formula & space group & system & method & remark & result \\
\hline
zinc-blende CdS & - & lithium interstitial & DD-RSH-CAM & a lower state may be missing; this method missed its lab check & most positive stable charge state 1 e; lowest stable charge state q 0.00 e \\
H/Si(110) (H-capped everywhere but the reacting site) & - & band of the Ge-Si stretch of SiH3 bonded to Ge (one mode per cell) at the reacting site after the step Si2H6(g) → SiH3* + SiH3* (at two bonded surface atoms (bare Si and bare Ge)), 1.3 nm² surface cell & GGA-PBEsol & not checked against measurements; the product may have lower forms; less sure, as it couples to atoms that were held & infrared intensity per cell for polarization perpendicular to the surface 0.0 km/mol \\
4H-SiC & P6$_{3}$mc & cadmium-for-silicon substitution, 4H polytype, charge -1, spin 1/2, on the hexagonal site of Si, about C1 symmetry, nucleus: Si with 4 C at 1.85 to 1.89 Å, 1.85 Å from the atom with the most spin & HSE & the isotropic part lacks core polarization & smallest-magnitude principal value of the ²⁹Si hyperfine tensor 26.8 MHz; ²⁹Si hyperfine parameter A$_{2}$ (principal values ordered by magnitude) 29.4 MHz; largest-magnitude principal value of the ²⁹Si hyperfine tensor 30.5 MHz \\
CH$_{3}$C adlayer on the Al/Ru-terminated RuAl(110) surface & - & supercell area of 1.01 nm² & rev-vdW-DF2 & not checked against measurements; a forced packing, past saturation; lies above a mixture of thinner and denser layers in rev-vdW-DF2 & E$_{form}$ per adsorbate (mean, 10.9 nm⁻², reference states CH$_{4}$(g), H$_{2}$(g)) 2.18 eV \\